Calculated properties

Al2O3(0001) (α phase, clean surface), F atom (bonded to S, and to Al of the surface) of intact adsorbed SF4, surface coverage 0.73 nm⁻²; r2SCAN ΔSCF on r2SCAN+rVV10 geometries (remark: not checked against measurements; partly dissociated, with a bond stretched by over 18%; at best metastable, as a reacted form is lower); initial-state part of the F 1s shift (relative to F bonded to S in gaseous SF4, 1.66 Å from its heavy neighbour): 1.75 eV